Simulation summary

Formula & System & Functional & Remark & Result \\
\hline
amorphous In-Ga-Zn-O (In:Ga:Zn = 4:1:1) & O atom (bonded to 1 In, 1 Ga and 2 Zn; 3.08 Å from the defect) at an O vacancy holding one H (charge -1; as H on metal; the missing O was bonded to 4 In; nearest metals Ga at 1.7 Å, In at 1.7 Å, In at 1.8 Å, In at 3.2 Å and Zn at 3.6 Å) & HSE06 on r²SCAN geometries & such values missed their lab check; a learned potential made the glass; it may ionize in a larger cell; metals trap two of the electrons, and in HSE06 such forms are almost never as stable as charge +1 & electric quadrupole coupling constant C_Q of the O-17 nucleus 2.98 MHz \\
PF$_3$ on Ru(0001) & - & RPBE//rev-vdW-DF2 & the same calculation in rev-vdW-DF2 missed its lab check & adsorption energy, with more negative values meaning stronger binding -1.21 eV; formation energy taking HF(g), PH$_3$(g) and H$_2$(g) as reference states -2.22 eV \\
O_i point defect near the interface of a-SiO$_2$ on a-InGaZnO$_4$ & 0.4 Å into the amorphous InGaZnO4 from interface 2, bonded to 1 O + 1 Si at charge +1, bonded to 1 Si + 1 Zn at charge -2 & HSE06 hybrid DFT & one site in one model; the defect moves or rebonds away from this site; this method missed its lab check & effective correlation energy U_eff at charge state 0 1.35 eV \\
amorphous SiO2 with 4.1 OH per nm² & reaction O-H* + Ru(dmbd)(CO)3 → O-Ru(CO)3(dmbd·H)* (Ru(dmbd)(CO)3 = tricarbonyl(2,3-dimethylbutadiene)ruthenium) at a full inhibitor layer of acetic acid (bound by AcOH + OH* → C2H3O2* + H2O; 3.4 per nm²), 1.45 nm² cell, gas at 10 Pa & transition-state theory on HSE06-D3(BJ)//r²SCAN+rVV10 & not checked against measurements; one patch of a glass that a learned potential made; the slab has a lower form; with estimated vibrations & log10 of the net rate per site in s⁻¹ at 150 °C, ignoring competing reactions -26.5; log10 of the net rate per site in s⁻¹ at 250 °C, ignoring competing reactions -21.5; log10 of the net rate per site in s⁻¹ at 350 °C, ignoring competing reactions -18.1 \\
bare TiN(100) vs. a-SiO$_2$, σ(OH) = 4.1 nm⁻² & initial uptake of TiI4 with no inhibitor, under 10 Pa of precursor & transition-state theory on optB88-vdW//r²SCAN+rVV10 (no better than guessing on published processes) & r2SCAN+rVV10 missed its lab check on sticking probabilities; first steps on ideal surfaces, not a film's selectivity; one patch of a glass that a learned potential made; the slab has a lower form; this approach missed its lab check on selectivity; uptake on SiO2 may be too low; uptake on TiN(100) may be too high & log10(rate on TiN(100) / rate on SiO$_2$) at 250 °C 1.1; log10(rate on TiN(100) / rate on SiO$_2$) at 400 °C 2.1; log10(rate on TiN(100) / rate on SiO$_2$) at 550 °C 2.7 \\
non-polar Pbcn phase of HfO$_2$ with 6.25% of the cations replaced by Ce & film constrained in plane to the (111) net of the polar phase, biaxially strained by +1%, own lowest-energy orientation, alloy modeled by one Hf$_{30}$Ce$_2$O$_{64}$ SQS & r²SCAN+rVV10 & not checked against measurements & film energy relative to the polar orthorhombic phase (Pca2_1) film 64.3 meV per formula unit \\
clean (111) surface of iridium & Cl atom (bonded to 3 Ir of the surface) of reacted MoOCl4 (split into Cl3MoO (on Ir) and Cl (on Ir)), surface coverage 0.98 nm⁻² & r²SCAN+rVV10 & other products may be lower & minimum adsorbate–substrate bond length d(Cl–Ir) 2.47 Å; largest Cl(adsorbate)–Ir(surface) bond distance 2.50 Å; height above the topmost non-hydrogen atom of the adsorbate-free surface 1.9 Å \\
gallium mononitride & defect pair of the H interstitial and a Ga-site vacancy, charge -1, spin 1/2, about C1 symmetry, nucleus: Ga with 4 N at 1.94 to 1.95 Å, 4.74 Å from the atom with the most spin & DD-PBE0 on HSE06 geometries & rough, as it's sensitive to the k-mesh; the isotropic part lacks core polarization & Fermi contact term for ⁶⁹Ga 5.27 MHz; Ga-69 dipolar hyperfine constant A$_{dip}$ (A∥ = A$_{iso}$ + 2A_dip) 1.81 MHz \\